methylated amorphous SiO2 as a model for SiOCH, with 2.8 Si–CH3 nm⁻² and 1.4 OH nm⁻², reaction [C4H10O3P]* + Ru(PhEt)(Et-chd) → [C4H10O3P]Ru(PhEt)* + Et-chd (Ru(PhEt)(Et-chd) = (1-ethyl-1,4-cyclohexadiene)(ethylbenzene)ruthenium) at a full inhibitor layer of butylphosphonic acid (bound by BuPO3H2 + OH* → PC4H10O3* + H2O; 0.7 per nm²), surface cell area 1.45 nm² | optB88-vdW//r²SCAN+rVV10 (remark: not checked against measurements; from a constrained structure, not a true saddle; one patch of a glass that a learned potential made; the constraint may raise the top; the products lie above the transition state; the slab may have a lower form) | transition-state energy referenced to the reactants at infinite separation: 1.62 eV